Simulation summary

We ran DLPNO-CCSD(T)/CBS//B3LYP-D4 plus ωB97M-V/SMD solvation on the H₃O⁺-assisted cleavage of the Si-Si bond in the silicon model cluster SiH(OH)₂-SiH₃ by HF in water (3 additional explicit water molecules, 1 M preassociated etchant, associative pathway) (remark: this method missed its lab check) and found that its G_rel of the reactant complex (RC) at 25 °C, with the infinitely separated reactants set to zero is 17.4 kJ/mol, its Gibbs activation energy ΔG‡ of TS1 measured from the separate reactants (2 H transfers with formation of the Si-F bond, 25 °C) is 76.5 kJ/mol, its Gibbs energy change from the separated reactants to the first intermediate (adduct) at 25 °C is 55.6 kJ/mol, its Gibbs free energy ΔG at 25 °C of the second transition state, in which the Si–Si bond breaks, referenced to infinitely separated reactants is 106.3 kJ/mol, its relative Gibbs energy ΔG of INT2 (bond cleaved, incoming group bound to the central atom, 25 °C, separated reactants as zero) is 83.0 kJ/mol and its G(product complex) − G(separated reactants) at 25 °C is -116.4 kJ/mol.
When the HF-induced Si-Si cleavage of the SiGe model cluster Si(OH)₃-Si(SiH₃)(GeH₃)₂ in water (plus 3 explicit H2O, etchant conc. 1 M, proceeding associatively) is calculated with PBE0-D3(BJ)/SMD//B3LYP-D4 (remark: this method missed its lab check), the G_rel of the reactant complex (RC) at 25 °C, with the infinitely separated reactants set to zero is 9.4 kJ/mol, the ΔG at 25 °C from the separated reactants to the first transition state (Si–F bond formation with hydrogen transfer) is 54.9 kJ/mol, the Gibbs energy change from the separated reactants to the first intermediate (adduct) at 25 °C is 39.0 kJ/mol, the Gibbs free energy ΔG at 25 °C of the second transition state, in which the Si–Si bond breaks, referenced to infinitely separated reactants is 53.9 kJ/mol, the relative Gibbs energy ΔG of INT2 (bond cleaved, incoming group bound to the central atom, 25 °C, separated reactants as zero) is 35.9 kJ/mol and the G(product complex) − G(separated reactants) at 25 °C is -80.5 kJ/mol.
When the aqueous cleavage of the Hf-O bond of Hf(OH)3-OY(OH)2(H2O) (a cluster model of doped or mixed HfO2) by F⁻ (pathway with the entering group first bound to the metal, at 1 M etchant with 3 more explicit waters) is calculated with LC-ωPBE-D3(BJ)/SMD//B3LYP-D4 (remark: this method missed its lab check; includes the metal's uptake of water; the metal may hold too few waters; forms with a further bridge, which can be much lower, were left out), the G_rel of the reactant complex (RC) at 25 °C, with the infinitely separated reactants set to zero is -80.0 kJ/mol, the Gibbs energy of activation Δ‡G for TS1 measured from the isolated reactants (formation of the Hf-F bond, 25 °C) is -43.0 kJ/mol, the G(intermediate) − G(separated reactants) at 25 °C (bond intact, new non-aqua ligand on the metal) is -101.3 kJ/mol, the G(TS2) − G(separated reactants) for the Hf–O bond-breaking step at 25 °C is -50.9 kJ/mol and the G(product complex) − G(separated reactants) at 25 °C is -81.8 kJ/mol.
When the aqueous cleavage of the Si-O bond of Si(CH₂OH)(OH)₂-OSiH₃ (a cluster model of a low-k film or a silane's monolayer) by water (neat H₂O, associative path, 3 added explicit H₂O) is calculated with ωB97M-V/SMD//B3LYP-D4 (remark: this method missed its lab check), the G_rel of the reactant complex (RC) at 25 °C, with the infinitely separated reactants set to zero is 9.7 kJ/mol, the G(adduct intermediate) − G(separated reactants) at 25 °C is 81.2 kJ/mol and the G(product complex) − G(separated reactants) at 25 °C is 25.5 kJ/mol.
When HF₂⁻-induced Ge–O bond breaking in the oxidized-SiGe model compound Ge(OH)₃-OSiH₃ in water (plus 6 explicit H2O, etchant conc. 1 M, proceeding associatively) is calculated with ωB97M-V/C-PCM//B3LYP-D4 (remark: this method missed its lab check), the G_rel of the reactant complex (RC) at 25 °C, with the infinitely separated reactants set to zero is 14.5 kJ/mol, the Gibbs energy of activation Δ‡G for TS1 measured from the isolated reactants (formation of the Ge-F bond, 25 °C) is 24.2 kJ/mol, the G(adduct intermediate) − G(separated reactants) at 25 °C is 12.9 kJ/mol, the Gibbs energy of the Ge–O cleavage/H-transfer transition state TS2 at 25 °C relative to the reactants at infinite separation is 32.6 kJ/mol and the G(product complex) − G(separated reactants) at 25 °C is -4.5 kJ/mol.
When the aqueous cleavage of the Si-O bond of Si(OH)3-OAs(OH)2 (a cluster model of arsenic-doped oxide) by HO2⁻ (keeping its O-O bond) (plus 3 explicit H2O, etchant conc. 1 M, proceeding associatively) is calculated with ωB97M-V/SMD//B3LYP-D4 (remark: this method missed its lab check), the G_rel of the reactant complex (RC) at 25 °C, with the infinitely separated reactants set to zero is -11.9 kJ/mol, the Gibbs energy of activation Δ‡G for TS1 measured from the isolated reactants (formation of the Si-O bond, 25 °C) is 25.6 kJ/mol, the G(adduct intermediate) − G(separated reactants) at 25 °C is 9.6 kJ/mol, the G(TS2) − G(separated reactants) for the Si–O bond-breaking step at 25 °C is 27.4 kJ/mol and the G(product complex) − G(separated reactants) at 25 °C is -6.8 kJ/mol.
We ran DLPNO-CCSD(T)/CBS//B3LYP-D4 plus ωB97M-V/SMD solvation on the reaction Si(NH₂)₃-SiH₃ + HF₂⁻ in water that cleaves the Si-Si bond (cluster model of Si-rich nitride) (plus 3 explicit H2O, etchant conc. 1 M, proceeding associatively) (remark: this method missed its lab check) and found that its G_rel of the reactant complex (RC) at 25 °C, with the infinitely separated reactants set to zero is 30.1 kJ/mol, its Gibbs energy of activation Δ‡G for TS1 measured from the isolated reactants (formation of the Si-F bond, 25 °C) is 37.6 kJ/mol, its Gibbs energy change from the separated reactants to the first intermediate (adduct) at 25 °C is -19.7 kJ/mol, its ΔG‡(TS2) with respect to the separated reactants for Si–F bond formation at 25 °C is 50.7 kJ/mol, its G_rel of intermediate 2 (adduct, 25 °C, reference: reactants at infinite separation) is 10.5 kJ/mol and its Gibbs free energy of TS3 relative to separated reactants (Si–Si cleavage, 25 °C) is 36.8 kJ/mol.
We ran r2SCAN-D4/SMD//B3LYP-D4 on the aqueous oxidation of the Ge-Ge bond of GeH3-GeH3 (a cluster model of germanium) by ClO⁻ (3 further explicit waters, etchant at 1 mol/L, one-step oxidation) (remark: this method missed its lab check) and found that its G_rel of the reactant complex (RC) at 25 °C, with the infinitely separated reactants set to zero is 31.9 kJ/mol, its Gibbs energy of the transition state relative to the separated reactants (2 Ge-O bonds form, Ge-Ge breaks and O-Cl breaks, 25 °C) is 86.8 kJ/mol and its G(product complex) − G(separated reactants) at 25 °C is -302.0 kJ/mol.
We ran PBE0-D3(BJ)/SMD//B3LYP-D4 on the aqueous oxidation of the Si-H bond of SiH(SiH3)(OH)-H (a cluster model of silicon) by peracetic acid (3 further explicit waters, etchant at 1 mol/L, multistep oxidation) (remark: this method missed its lab check) and found that its G_rel of the reactant complex (RC) at 25 °C, with the infinitely separated reactants set to zero is 14.6 kJ/mol, its Gibbs energy change from the separated reactants to the first intermediate (adduct) at 25 °C is 68.8 kJ/mol, its ΔG(TS2, 2 H transfers) vs. separated reactants at 25 °C is 70.4 kJ/mol, its G_rel of intermediate 2 (adduct, 25 °C, reference: reactants at infinite separation) is 33.0 kJ/mol, its Gibbs energy of the third transition state relative to the separated reactants (H-O forms, Si-H breaks, O-O breaks and 3 H transfers, 25 °C) is 81.3 kJ/mol and its G(product complex) − G(separated reactants) at 25 °C is -425.9 kJ/mol.
We ran ωB97M-V/C-PCM//B3LYP-D4 on the wet-etch step in which HBr in water breaks the Al-P bond of the AlP cluster model Al(OH)₂(H₂O)-PH₂ (microsolvated by 3 additional H2O, c(preassociated etchant) = 1 mol/L, entering ligand first adds to the metal center) (remark: this method missed its lab check; includes the metal's uptake of water; the metal may hold too few waters) and found that its G_rel of the reactant complex (RC) at 25 °C, with the infinitely separated reactants set to zero is -29.4 kJ/mol, its ΔG(TS1) vs. separated reactants (H transfer, 25 °C) is 8.3 kJ/mol, its relative Gibbs free energy of INT1 vs. separated reactants (bond intact, no new non-water group on the metal, 25 °C) is -94.7 kJ/mol, its ΔG‡(TS2) with respect to the separated reactants for Al–Br bond formation at 25 °C is -61.5 kJ/mol, its ΔG of the second intermediate vs. separated reactants (bond intact, new ligand other than H2O on the metal, 25 °C) is -70.3 kJ/mol and its G(product complex) − G(separated reactants) at 25 °C is -99.8 kJ/mol.
We ran LC-ωPBE-D3(BJ)/SMD//B3LYP-D4 on the aqueous Si(OSiH₃)(OH)₂-OSiH₃ + F⁻ reaction (Si–O cleavage, SiO₂ cluster model) (plus 6 explicit H2O, etchant conc. 1 M, proceeding associatively) (remark: this method missed its lab check) and found that its G_rel of the reactant complex (RC) at 25 °C, with the infinitely separated reactants set to zero is 8.0 kJ/mol, its Gibbs energy of activation Δ‡G for TS1 measured from the isolated reactants (formation of the Si-F bond, 25 °C) is 34.2 kJ/mol, its G(adduct intermediate) − G(separated reactants) at 25 °C is 22.9 kJ/mol, its G(TS2) − G(separated reactants) for the Si–O bond-breaking step at 25 °C is 68.0 kJ/mol and its G(product complex) − G(separated reactants) at 25 °C is 25.0 kJ/mol.
We ran r2SCAN-D4/SMD//B3LYP-D4 on the aqueous cleavage of the Ge-H bond of GeH2(SiH3)-H (a cluster model of SiGe) by F⁻ with NH4⁺ (3 further explicit waters, etchant at 1 mol/L, its parts already together, direct path with no adduct) (remark: this method missed its lab check) and found that its G_rel of the reactant complex (RC) at 25 °C, with the infinitely separated reactants set to zero is 33.0 kJ/mol, its ΔG(separated reactants → TS) at 25 °C for Ge–H rupture accompanied by Ge–F formation and H transfer is 129.6 kJ/mol and its G(product complex) − G(separated reactants) at 25 °C is 44.0 kJ/mol.
We ran PBE0-D3(BJ)/SMD//B3LYP-D4 on aqueous HO₂⁻ oxidizing the Si-Si bond of the silicon model cluster SiH₃-SiH₃ (reactants plus 2 explicit H2O, etchant conc. 1 M, multistep oxidative route) (remark: this method missed its lab check) and found that its G_rel of the reactant complex (RC) at 25 °C, with the infinitely separated reactants set to zero is 32.0 kJ/mol, its Gibbs energy of activation Δ‡G for TS1 measured from the isolated reactants (formation of the Si-O bond, 25 °C) is 32.5 kJ/mol, its Gibbs free energy of the intermediate (bond intact) relative to the separated reactants at 25 °C is 29.3 kJ/mol, its Gibbs free energy change from the free reactants to the second transition state (Si–O bond forms as the Si–Si and O–O bonds break) at 25 °C is 50.1 kJ/mol and its G(product complex) − G(separated reactants) at 25 °C is -475.8 kJ/mol.
We ran PBE0-D3(BJ)/SMD//B3LYP-D4 on the aqueous cleavage of the Sn-O bond of SnF₃-OSi(OH)₃ (a cluster model of a silicate of Sn) by water (hydrolyzed in pure water, 3 more waters included explicitly) (remark: this method missed its lab check; includes the metal's uptake of water; the metal may hold too few waters; forms with a further bridge, which can be much lower, were left out) and found that its G_rel of the reactant complex (RC) at 25 °C, with the infinitely separated reactants set to zero is -122.8 kJ/mol, its relative Gibbs free energy of the Sn–O cleavage TS at 25 °C (separated reactants = 0) is -50.4 kJ/mol and its G(product complex) − G(separated reactants) at 25 °C is -103.0 kJ/mol.
When the aqueous cleavage of the Si-Si bond of Si(OH)2-Si on an edge of a ten-atom cage cut from silicon and capped with H, as on a (100) face (a cluster model of silicon) by acid hydrolysis with H3O⁺ (3 further explicit waters, etchant at 1 mol/L, direct path with no adduct) is calculated with PBE0-D3(BJ)/SMD//B3LYP-D4 (remark: this method missed its lab check; probably too high, as the hydronium must stay beside the bond), the G_rel of the reactant complex (RC) at 25 °C, with the infinitely separated reactants set to zero is 25.8 kJ/mol, the G_rel of TS1 (Si-O formation, Si-Si scission, H transfer, T = 25 °C, isolated reactants as zero) is 117.3 kJ/mol, the free energy at 25 °C of the bond-cleaved intermediate with a new group on the centre, relative to the isolated reactants is 112.2 kJ/mol and the G(product complex) − G(separated reactants) at 25 °C is -30.8 kJ/mol.
When the aqueous cleavage of the Si-H bond of Si(SiH3)(OH)2-H (a cluster model of silicon) by HF2⁻ with NH4⁺ (3 further explicit waters, etchant at 1 mol/L, its parts already together, associative path) is calculated with ωB97M-V/SMD//B3LYP-D4 (remark: this method missed its lab check), the G_rel of the reactant complex (RC) at 25 °C, with the infinitely separated reactants set to zero is 16.6 kJ/mol, the Gibbs energy of activation Δ‡G for TS1 measured from the isolated reactants (formation of the Si-F bond, 25 °C) is 52.1 kJ/mol, the G(adduct intermediate) − G(separated reactants) at 25 °C is 31.9 kJ/mol, the free energy of the second transition state (Si–H bond breaking with 2 hydrogen transfers) with respect to the isolated reactants at 25 °C is 65.5 kJ/mol and the G(product complex) − G(separated reactants) at 25 °C is -84.5 kJ/mol.